Calculated properties

Compound  Space group  System  Functional  Remark  Result
P42/nmc tetragonal Hf0.5Zr0.5O2 containing 3.12% aluminum and 3.12% tantalum on the metal sites  -  no applied stress, one SQS realization with cell contents Hf15Zr15AlTaO64  HSE06 on r2SCAN+rVV10 geometries  the same calculation in r2SCAN+rVV10 missed its lab check  relative energy with respect to the ferroelectric Pca2_1 phase 34.2 meV per formula unit
gaseous GeMe3(NHtBu)  -  name: (tert-butylamino)trimethylgermane  ωB97M-V//ωB97X-D3(BJ)  -  ΔE for cation relaxation from the neutral equilibrium structure -0.54 eV
bare Ru(0001)  -  reaction HfCp(NMe2)3 → C11H22HfN3* + H* (by C-H scission; HfCp(NMe2)3 = (cyclopentadienyl)tris(dimethylamido)hafnium) at a full inhibitor layer of methanethiol (bound by MeSH → CH3S* + ½ H2; 6.3 per nm²), less one molecule per cell,, 1.57 nm² cell, gas at 10 Pa  transition-state theory on rev-vdW-DF2//r2SCAN+rVV10  not checked against measurements; assumes that the H is carried off; the inhibitors move aside, over an unknown barrier; with estimated vibrations  log₁₀ of the net reaction rate per surface site (s⁻¹) at 150 °C, side reactions ignored -7.8; log₁₀ of the net reaction rate per surface site (s⁻¹) at 250 °C, side reactions ignored -7.6; log₁₀ of the net reaction rate per surface site (s⁻¹) at 350 °C, side reactions ignored -7.5
isolated system of one neutral lithium atom and one neutral magnesium atom  -  lowest-lying state found, measured from the free-atom dissociation limit  scalar-relativistic MP2  not checked against measurements  E_int at R = 1.2 Å 9.140 eV; E_int at R = 1.3 Å 7.218 eV; E_int at R = 1.4 Å 5.780 eV; E_int at R = 1.5 Å 4.651 eV; E_int at R = 1.6 Å 3.742 eV; E_int at R = 1.8 Å 2.418 eV
isolated system of one neutral zinc atom and one neutral yttrium atom  -  lowest-energy state found, zero impact parameter, as a function of c.m. collision energy  scalar-relativistic Hartree-Fock  not checked against measurements  closest-approach distance at 1000 eV 0.608 Å; closest-approach distance at 3000 eV 0.4248 Å
an O vacancy in amorphous In-Zn oxide (In:Zn = 1:3)  -  153-atom sample no. 5, Fermi level at the conduction band minimum, against ½O2  HSE  a learned potential made the glass; not checked against measurements  formation energy E^f[X^q] of the lowest-energy site, q = +2 2.10 eV; formation energy E^f[X^q] of the lowest-energy site, q = 0 2.11 eV
methylated amorphous SiO2 with 2.8 Si-CH3/nm² and 1.4 OH/nm² (model of SiOCH)  -  (cyclopentadienyl)tris(dimethylamido)hafnium adsorbed, A = 1.45 nm², P = 10 Pa  transition-state theory on r2SCAN+rVV10  not checked against measurements; one patch of a glass that a learned potential made; the slab may have a lower form  log10(equilibrium coverage) of the molecularly adsorbed species at 250 °C, as a fraction of sites and with reactions neglected -6.7
amorphous In-Ga oxide (In:Ga = 1:5)  -  O atom (of a hydroxyl; neighbours Ga at 1.96 Å (which has 5 O), In at 2.15 Å (6 O); H at 0.995 Å; 1.0 Å from the defect) at interstitial H (charge +1; as a hydroxyl; nearest metals Ga at 2.4 Å, Ga at 2.5 Å, In at 2.5 Å, Ga at 2.8 Å and Ga at 2.9 Å)  HSE06 ΔSCF on r2SCAN geometries  a learned potential made the glass; without the cell's charged background, about 0.2 eV higher per unit of positive charge  ΔBE(O 1s) relative to the O mean in the defect-free film 1.40 eV
electron-impact cracking of W(CO)5 gas to W(CO)4⁺ + CO + 2e⁻  -  -  r2SCAN-D4//ωB97X-D3(BJ)  not checked against measurements  0 K thermochemical limit for the reaction 10.44 eV
RhAl  Pm-3m  free-standing (100) nanofilm (thickness 1.04 nm), 7 atomic layers, Al-terminated on both sides, T = 300 K, transport along [010]  RPBE on rescaled r2SCAN geometries  not checked against measurements; the relaxation wasn't fully converged; functionals differ widely on its moments  conductance per unit width in the ballistic limit (Fermi energy shifted by -0.2 eV) 7.32 G₀/nm; conductance per unit width in the ballistic limit (Fermi energy shifted by -0.1 eV) 8.86 G₀/nm; conductance per unit width in the ballistic limit (Fermi energy shifted by +0.1 eV) 12.3 G₀/nm; conductance per unit width in the ballistic limit (Fermi energy shifted by +0.2 eV) 13.3 G₀/nm
the gas-phase reaction Sr(OiPr)2 → SrH(OiPr) + Me2CO  -  -  PBE0-D3(BJ)  not checked against measurements  298 K reaction enthalpy 211.1 kJ mol⁻¹; entropy of reaction at 298 K and 1 bar 181 J/(mol K)
8-formula-unit CaTiO3 perovskite supercell with 5 Hf substituted for Ti  -  one special quasirandom structure, stress-free geometry, space group P1, pseudocubic a ≤ b ≤ c, mechanically clamped single domain at 0 K  GGA-PBEsol  the same calculation in r2SCAN+rVV10 missed its lab check; the cell is polar, so this may be a frozen ferroelectric's response; r2SCAN+rVV10 overestimates undoped CaTiO3's permittivity  minimum eigenvalue of the total (electronic + ionic) dielectric tensor 32.6; intermediate principal value of the static permittivity tensor 40.2; largest principal component of the total (electronic + ionic) static dielectric tensor 46.3
TiN  Fm-3m  fully relaxed (111)[-1-12] shear deformation  r²SCAN  past the first instability in r2SCAN  min. Ti-N distance at max. stress (neighbors defined at zero strain) 2.05 Å; length of the longest original Ti–N bond at the stress maximum 2.39 Å
amorphous In-Zn-O with In:Zn = 1:1  -  O atom (bonded to 1 In and 3 Zn at 1.90 to 2.17 Å), quenched structure 1, no defects  HSE06 on r2SCAN geometries  such values missed their lab check; a learned potential made the glass  ¹⁷O QCC (C_Q) -1.85 MHz
the aqueous equilibrium [MoO2(OH)2(H2O)] + C6H6O ⇌ [MoO2(C6H5O)(OH)(H2O)2]  -  ligand, in any protonation state: phenolate  ωB97M-V/SMD//B3LYP-D4 with 12 explicit outer waters  not checked against measurements, and ωB97M-V/SMD's mean absolute error on binding constants is 1.8 log units  log_10 K (25 °C) 2.4; standard-state reaction Gibbs free energy (25 °C) -13.9 kJ mol⁻¹
Si2H6 adsorbed on the clean NiSi(010) surface, indexed in the Pnma setting with b shortest  -  not dissociated, surface concentration 0.89E14 cm-2  vdW-DF2  not checked against measurements; the thin slab distorts; the surface is metastable, as it has a lower form; at best metastable, as a reacted form is lower in r2SCAN+rVV10  adsorption energy, defined as E(adsorbate/surface) − E(surface) − E(free adsorbate) -0.24 eV
gaseous Mg(NH2)(OtBu)⁻  -  doublet, anion of: amido(tert-butoxo)magnesium  ωB97X-D3(BJ)  -  distance between Mg and N 1.961 Å; distance between Mg and O 1.885 Å; angle N-Mg-O 121 degrees
monoclinic Ga2O3  -  N_O–N_O pair, charge 0, at a 3-fold site of O, C2h symmetry, atom: one of the defect's two N, with 1 N and 3 Ga as neighbours  r²SCAN  -  on-site force constant along the stiffest axis (all other atoms fixed) 23.0 eV/Å²; second-largest eigenvalue of the single-atom Hessian (all other atoms frozen) 22.8 eV/Å²; lowest eigenvalue of the single-atom Hessian (all other atoms frozen) 20.1 eV/Å²
HCN* → CH* + N* on Rh(111) already carrying 2.0 × 10¹⁴ CN/cm²  -  supercell area of 1.01 nm²  harmonic transition-state theory on optB88-vdW//rev-vdW-DF2  the same calculation in rev-vdW-DF2 missed its lab check on clean surfaces' barriers; any barrier to entering the layer is left out  log10 of the reactive sticking probability at 300 °C, assuming no blocking by the layer -0.4
CaCu2P2  I4/mmm  r2SCAN structure  r2SCAN + Boltzmann transport with a constant mean free path  not checked against measurements  transverse orbital magnetoresistance Δρ/ρ at Bλ = 100 T nm (averaged over three axes) 1.8 %; transverse orbital magnetoresistance Δρ/ρ at Bλ = 1000 T nm (averaged over three axes) 53 %; orbital magnetoresistance with field parallel to current (average of three axes, B times mean free path = 100 T nm) 0.75 %; orbital magnetoresistance with field parallel to current (average of three axes, B times mean free path = 1000 T nm) 9.9 %
GaN(0001), with three Cl for every four top Ga atoms  -  etch step *GaCl2 + *N + HF(g) + HF(g) → *GaCl2-F + *N-H + HF(g) (HF splitting its H-F bond over GaCl2 and N, with a second HF as the proton's relay), 1.05 nm² cell  r2SCAN+rVV10  the polar slab has an unscreened field  ZPE correction to the coadsorption energy of the two reactant molecules before reaction 0.08 eV
InGaZnO4 (amorphous, low density, 4.75 g/cm³)  -  O atom (of those within 4 Å) whose 1s level changes most at an O vacancy holding one H (charge -1; with two electrons trapped on metals)  LAK on r2SCAN geometries  such values missed their lab check; a learned potential made the glass; some sites may ionize in a larger cell; some sites aren't minima in HSE06; some sites include a lasting rearrangement of the glass; most sites are probably less stable than at charge +1  size of the quadrupole coupling C_Q of ¹⁷O (mean over the 6 sites where it's bonded to 1 In, 1 Ga and 1 Zn) 4.59 MHz
cleavage of chlorine from surface-bound SiClF3, with SiF3 and Cl both staying adsorbed, on NbSi2(10-12) terminated by silicon  -  -  rev-vdW-DF2  not checked against measurements  reaction energy at infinite separation of the adsorbed species -0.95 eV
amorphous In-Ga-Zn oxide (In:Ga:Zn = 5:1:3)  -  In atom (bonded to 6 O; 3.31 Å from the defect) at an O vacancy (charge +2; the missing O was bonded to 2 In, 1 Ga and 1 Zn; nearest metals In at 2.3 Å, In at 2.3 Å, Zn at 2.5 Å, Ga at 2.9 Å and In at 3.3 Å)  r²SCAN  such values missed their lab check, which had only other elements; a learned potential made the glass; the structure isn't a minimum in HSE06; includes a lasting rearrangement of the glass  ¹¹⁵In quadrupolar coupling constant C_Q -156 MHz; η (EFG) 0.68
CoSi2  Fm-3m  fluorite lattice, [111] tensile loading under constant 8 GPa hydrostatic confinement, all other strains free to relax, stress and strain as increments from the hydrostatic preload  RPBE  -  tensile Cauchy stress σ at a strain of 1% 2.33 GPa; tensile Cauchy stress σ at a strain of 2.5% 5.50 GPa; tensile Cauchy stress σ at a strain of 5% 9.78 GPa; tensile Cauchy stress σ at a strain of 7.5% 11.8 GPa; tensile Cauchy stress σ at a strain of 8.8% 12.0 GPa; tensile Cauchy stress σ at a strain of 9.4% 12.0 GPa
PtS2 on GaS (antiparallel heterobilayer, AbbA CbA stacking)  -  site order bottom to top, uppercase = anion, coherently strained layers  HSE06 on r2SCAN+rVV10 geometries  not checked against measurements  theoretical band gap 2.2 eV
zinc-blende GeSi  F-43m  Ta on Si's site  DD-RSH-CAM  -  zero-phonon line energy E_ZPL for capture of an electron by the defect with charge +1 0.65 eV; lattice reorganization energy λ (e⁻ capture, initial q = +1) 0.10 eV; mean phonon energy ħω for electron capture at q = +1 24 meV; lower bound on the Huang–Rhys factor S for electron capture in charge state +1 4.0; classical barrier height Eb for radiationless electron capture at defect charge +1 0.82 eV; PL peak position for radiative electron capture by the +1 charge state 0.56 eV
amorphous Hf2Si2O5N2  -  reaction Si-O + H2O → Si-OH + H-O of one molecule with one Si-O bond, at one 1.62 Å bond picked for a low transition state and for a low product, with the attacked Si bonded to 3 O and 1 N, and the leaving O to 2 Si at an angle of 132° to the bond, at the transition state  r2SCAN+rVV10  a learned potential made the glass; other bonds change too  net atomic charge on the attacked Si (Bader) 3.16 e; QTAIM charge of the leaving O atom -1.53 e; Bader charge on the O atom of the molecule -1.38 e; Bader charge q(H) of the transferred atom 0.66 e
clean Co(0001) surface  -  MoO2Cl2 adsorbed on a full inhibitor layer of butanethiol (bound by BuSH → C4H9S* + ½ H2; 6.1 per nm²), A = 1.47 nm², P = 10 Pa  transition-state theory on r2SCAN+rVV10  not checked against measurements; with estimated vibrations  log10(equilibrium coverage) of the molecularly adsorbed species at 400 °C, as a fraction of sites and with reactions neglected -9.3
Si(111), with one Cl on each top Si atom, after replacing 5.2 Cl per nm² by F  -  removal of one surface atom as SiF4(g), 1.15 nm² cell  RPBE//r2SCAN+rVV10  not checked against measurements; an upper bound  energy required for removal at the least strongly held site found, any ligands being taken from the surface 4.02 eV
non-crystalline In–Ga–Zn oxide with [In]:[Ga]:[Zn] = 1:2:1  -  O atom (of a hydroxyl; neighbours Ga at 1.92 Å (which has 4 O), Ga at 1.99 Å (5 O); H at 0.981 Å; 0.98 Å from the defect) at interstitial H (charge +1; as a hydroxyl; nearest metals Ga at 2.4 Å, Ga at 2.4 Å, Ga at 2.7 Å, Ga at 2.8 Å and Ga at 3.2 Å)  LAK ΔSCF on r2SCAN geometries  a learned potential made the glass; includes a lasting rearrangement of the glass; without the cell's charged background, about 0.2 eV higher per unit of positive charge  ΔBE(O 1s) relative to the O mean in the defect-free film 1.47 eV
adsorbate-free InP(110)  -  reaction Hf(NMe2)4 → Hf(NMe2)3* + NMe2* (dissociative adsorption), 1.47 nm² supercell  r2SCAN+rVV10  this method missed its lab check on barriers; a lower path may exist; the saddle may be that of another motion  activation energy from the adsorbed state 1.05 eV; transition-state energy relative to the separated reactants -1.07 eV; activation energy for the back reaction 0.03 eV; overall activation energy, largest rise from any state to a later one 1.05 eV